Calculated properties

compound, symmetry, case, method, remark, smallest-magnitude principal value of the ⁹¹Zr hyperfine tensor [MHz], ⁹¹Zr principal hyperfine coupling constant of intermediate magnitude [MHz], ⁹¹Zr principal hyperfine coupling constant of largest magnitude [MHz]
monoclinic ZrO2, P21/c, "Cl on O's site next to interstitial H, charge -1, spin 1/2, on the O site with 3 Zr at a mean 2.09 Å, about C1 symmetry, nucleus: Zr with 6 O at 2.12 to 2.30 Å and 1 Cl at 2.47 Å, with the most spin", HSE06, "hardly checked against measurements for such a metal; much of the isotropic part may be the PAW potential's error; the isotropic part is numerically unsure by about 3 MHz; the orbital term is left out, and may be large; the isotropic part lacks core polarization", 56.2, 71.7, 99.0